First-principles data

PBEsol gives random vacancies on the Al sublattice of Al3Ti (space group I4/mmm, no. 139) (tetragonal D022, Al-site defect fraction 4%, equivalent to 3.1 in every 100 lattice sites) a density of 3.36 g/cm³ and a volume change from the perfect crystal with as many sites (uncertain by 0.5 points or more) of -0.6 %.
r²SCAN+rVV10 predicts that polar orthorhombic (Pca21) Hf0.5Zr0.5O2 with uncompensated vacancies on 1.56% of the O sites (stress-free, one quasi-random Hf16Zr16O63 cell) has a density of 8.264 g/cm³ and an effective polar phonon frequency of 312 cm-1.
r²SCAN+rVV10 predicts that wurtzite-type AlN with magnesium substituted on 8.33% and titanium on 8.33% of the cation sites ((0001) thin film under +3% biaxial strain, one quasirandom Al40Mg4Ti4N48 supercell) has a density of 3.197 g/cm³, an effective polar phonon frequency (perpendicular to c) of 605 cm-1 and an effective polar phonon frequency (along c) of 522 cm-1.
r²SCAN+rVV10 gives barium-doped HfO2 in the polar Pca2_1 phase, Ba on 3.12% of cation sites with compensating V_O on 1.56% of O sites ((111) thin film under +2% biaxial strain, one quasirandom Hf31BaO63 supercell) a density of 10.135 g/cm³ and an effective polar phonon frequency of 282 cm-1.
rev-vdW-DF2 gives solid Ga(C11H24N3)3 (C11H24N3 has SMILES CCN(CC)C(=NC(C)C)[N-]C(C)C) (molecular crystal, SG C2/c, 2 f.u./primitive cell, hypothetical packing modeled on the In analog) a density of 1.139 g/cm³ and a lattice constant along the unique axis of 12.412 Å.
r²SCAN+rVV10 predicts that ZrO2 in the monoclinic P21/c phase, Ta substituting on 3.12% of cation sites and N on 1.56% of anion sites (relaxed lattice parameters and positions (zero stress), one Zr31TaO63N SQS, no configurational averaging) has a density of 5.981 g/cm³ and an effective polar phonon frequency of 349 cm-1.
PBEsol gives disorder due to antisite defects in Al4Ca (space group I4/mmm, no. 139) (long-range order parameter S = 0.75, with 1 fully ordered and 0 fully disordered) (remark: the lattice partly rebuilt itself on relaxing; a cell changed shape, which a film might not allow) a density of 2.35 g/cm³ and a volume change from the perfect crystal with as many sites (uncertain by 0.5 points or more) of 0.9 %.
r²SCAN+rVV10 gives ZrO2 (polar orthorhombic, Pca2_1) co-doped with Y on 6.25% and Sc on 6.25% of cation sites, with charge-compensating vacancies on 3.12% of the O sublattice (relaxed lattice parameters and positions (zero stress), one Zr28Y2Sc2O62 SQS, no configurational averaging) (remark: a more distorted form of the stress-free polar phase is lower) a density of 5.788 g/cm³ and an effective polar phonon frequency of 285 cm-1.